We ran GGA-PBEsol on trigonal Fe3CoPdIr [P3m1] (remark: doubtful) and found that its magnetocrystalline anisotropy energy (positive for an easy axis) is -0.289 meV per atom and its magneto-crystalline anisotropy energy (MAE) per volume (positive values favour an easy axis) is -3.718 MJ/m³.